First-principles data

formula; case; method; remark; I_IR per cell (E ⊥ surface) [km/mol]
SiO2 (amorphous, surface OH: 4.1 nm⁻²); "band of the Si-O stretch of OH bonded to Si (the lower in wavenumber of 2 such; 2 modes per cell) at the reacting site after the step O-H* + Si(nPr)(OMe)3 → O-Si(OMe)3* + C3H8, 1.5 nm² cell"; GGA-PBEsol; "not checked against measurements; one small patch, and a learned potential made the glass; the product may have lower forms"; 42